HSE06 + one-dimensional multiphonon theory predicts that Al on a lattice site complexed with Au on a lattice site (Al_Si–Au_Si) in silicon-I (μ_tot(q = 0) = 2 μB, μ_tot(q = -1) = 1 μB) (remark: the spin is unsure; from an extrapolated curve; other routes probably dominate; such values missed their lab check badly, and real capture can be far faster) has a direct nonradiative multiphonon hole capture cross section at T = 150 K, initial charge state -1 of 9.4e-21 cm², a direct nonradiative multiphonon hole capture cross section at T = 450 K, initial charge state -1 of 7.5e-17 cm², a hole trapping coefficient at room temperature via direct multiphonon emission, trap charge state -1 prior to capture of 5.9e-11 cm³/s and an E_a(σ_p) near 300 K, q = -1 before capture of 0.21 eV.

HSE06 + one-dimensional multiphonon theory gives an As vacancy (V_As) in zinc-blende gallium arsenide in F-43m, no. 216 (μ_tot(q = +1) = 0 μB, μ_tot(q = 0) = 1 μB) (remark: one charge is never the lowest (negative U); such values missed their lab check badly, and real capture can be far faster) a direct nonradiative multiphonon hole capture cross section at T = 150 K, initial charge state 0 of 2.6e-23 cm², a direct nonradiative multiphonon hole capture cross section at T = 450 K, initial charge state 0 of 2.2e-19 cm², a hole trapping coefficient at room temperature via direct multiphonon emission, trap charge state 0 prior to capture of 1.1e-13 cm³/s and an E_a(σ_p) near 300 K, q = 0 before capture of 0.22 eV.

HSE06 + one-dimensional multiphonon theory predicts that substitutional Cr on the Si site (Cr_Si) in zinc-blende Si0.5Ge0.5 (ordered alloy, total magnetic moment 2 μB for q = 0 and 3 μB for q = -1) (remark: may be a broken-symmetry spin state; from an extrapolated curve; other routes probably dominate; such values missed their lab check badly, and real capture can be far faster) has a direct nonradiative multiphonon hole capture cross section at T = 150 K, initial charge state -1 of 1.7e-23 cm², a direct nonradiative multiphonon hole capture cross section at T = 450 K, initial charge state -1 of 4.4e-18 cm², a hole trapping coefficient at room temperature via direct multiphonon emission, trap charge state -1 prior to capture of 1.5e-12 cm³/s and an E_a(σ_p) near 300 K, q = -1 before capture of 0.28 eV.